Calculated properties

We ran HSE06 on the (110) surface of HfZr4Zn5 (space group P4/mmm) (7.0 Å film) (remark: doubtful: it includes the strain energy of another functional's geometry) and found that its surface energy σ is 1.87 J m⁻².

When the (11-20) surface of YScAsTe (space group R3m) (6.0 Å film) is calculated with r2SCAN+D3(BJ)-ATM, the density of states N(E) averaged over approximately E$_{F}$ ± 0.2 eV is 0.571 states/eV per atom.